DFT results

compound & space group & functional & volume [Å³/atom] \\
\hline
potassium chromium fluoride (K$_2$CrF$_5$) & C2/m & PBE+U & 16 \\